DFT results

At the transition-state theory on ωB97M-V//r2SCAN+rVV10 level, the reaction O-H* + Ru(EtCp)2 → O-Ru(EtCp)* + EtCpH (Ru(EtCp)2 = bis(ethylcyclopentadienyl)ruthenium) at a full inhibitor layer of (dimethylamino)trimethylsilane (bound by SiMe3(NMe2) + H* → SiC3H9* + C2H7N; 2.8 per nm²) on amorphous SiO2 with 4.1 OH per nm² (1.45 nm² cell, gas at 10 Pa) (remark: not checked against measurements; a higher saddle may lie on the way; an unconfirmed saddle; one patch of a glass that a learned potential made; the slab has a lower form; with estimated vibrations) shows an Arrhenius activation energy of the reaction from the adsorbed state at 250 °C of 4.27 eV, a log10 of the first-order rate constant for reaction of the adsorbed species, in s⁻¹, at 250 °C of -30.1, a log10 of the back-reaction rate constant in s⁻¹ at 250 °C of 5.2 and a log10 of the reactive uptake coefficient at 250 °C of -41.9.
At the transition-state theory on optB88-vdW//r2SCAN+rVV10 level, the reaction N-H* + Hf(NEtMe)4 → N-Hf(NEtMe)3* + HNEtMe (Hf(NEtMe)4 = tetrakis(ethylmethylamido)hafnium) at a full inhibitor layer of butanal (bound by butanal → C4H8O*; 0.9 per nm²) on amorphous Si3N4 with 4.3 NH2 and 4.3 NH per nm² (1.16 nm² cell, gas at 10 Pa) (remark: not checked against measurements; crowded by its periodic images; its edge-sharing tetrahedra may be unusually reactive; one patch of a glass that a learned potential made; the slab has a lower form; with estimated vibrations) shows an Arrhenius activation energy of the reaction from the adsorbed state at 250 °C of 0.60 eV and a log10 of the first-order rate constant for reaction of the adsorbed species, in s⁻¹, at 250 °C of 5.3.